Calculated properties

compound, space group, method, result
ScHfN2, P63/mmc, r2SCAN, L* value 63; a* 10; b* 25; CIELAB chroma C* 27
strontium yttrium copper selenide SrYCuSe3, #11, r2SCAN+rVV10, ΔE(VB1–VB2) 0.20 eV
lithium iron oxide Li3Fe3O8, #12, r2SCAN+U, nearest-neighbour Fe–O distance 1.86 Å; nearest-neighbour Li–O distance 1.91 Å
C6H14Cl3N2NaO8, #2, r2SCAN+rVV10, H 1s electron count per atom (filled states) 0.4; H 1s-band center vs. VBM (occupied states) -7.51 eV; Cl 3p electron count per atom (filled states) 5.0; Cl 3p-band center vs. VBM (occupied states) -3.52 eV
Sn3Te2Cl2, #12, r2SCAN+rVV10, ΔEf -0.63 eV per atom
C12H32CuF2N4O4, #2, r2SCAN+rVV10, electric field gradient Vzz at Cu 0.96 ×10²¹ V/m²; EFG asymmetry parameter η at the Cu site 0.11; Cu NQCC (absolute value) 5.12 MHz; highest zero-field quadrupole resonance frequency of the Cu nuclei 2.56 MHz; electric field gradient Vzz at F -2.13 ×10²¹ V/m²; EFG asymmetry parameter η at the F site 0.62
Zn4MnOS4, #8, HSE06, computed smallest valence-to-conduction band separation at the same k-point 2.60 eV
MgCoRh2C, P4/mmm, r2SCAN, reflectance (λ = 450 nm) 53 %; reflectance (λ = 550 nm) 55 %; reflectance (λ = 633 nm) 62 %; reflectance (λ = 650 nm) 63 %
Ba3SrS4, Cmmm, r2SCAN+rVV10, Pugh ratio (K/G) 1.70; P-wave velocity VP 4.54 km s⁻¹; shear wave velocity 2.61 km s⁻¹; average sound velocity 2.89 km s⁻¹; Debye characteristic temperature 274 K; minimum lattice thermal conductivity 0.55 W/m·K
Hf-Zn-Ga compound Hf3Zn4Ga2, #12, r2SCAN, reflectance (λ = 450 nm) 43 %; reflectance (λ = 550 nm) 49 %; reflectance (λ = 633 nm) 50 %; reflectance (λ = 650 nm) 50 %
InPuBr4, C2/c, r2SCAN+rVV10, me* (2° from [001]) 8.9 m_0
DyAl3Cl12, P3112, r2SCAN+rVV10 shifted to the HSE06 gap, n(0) 1.63; electronic part of the relative permittivity (εel) 2.66; real refractive index (589 nm) 1.65; birefringence Δn at long wavelengths 0.009; birefringence (λ = 589 nm) 0.009; reciprocal dispersive power 48
cesium copper manganese telluride CsCu2Mn3Te6, #12, r2SCAN+rVV10, Cu NQCC (absolute value) 6.30 MHz; highest zero-field quadrupole resonance frequency of the Cu nuclei 3.31 MHz
Nb5Ga2Sb, I4/mcm, r2SCAN, real part ε1 of the complex permittivity for 633 nm light 4.7; absorptive part ε2 of the complex permittivity for 633 nm light 21
Zr-Ta-Ir compound ZrTa4Ir5, #123, r2SCAN, average net Bader charge per Zr atom 1.48 e; average net Bader charge per Ta atom 1.35 e; average net Bader charge per Ir atom -1.37 e
La-Pd-In-Ga compound LaPd2InGa2, #164, r2SCAN, ρλ product along the least favorable axis 18.6 ×10⁻¹⁶ Ω m²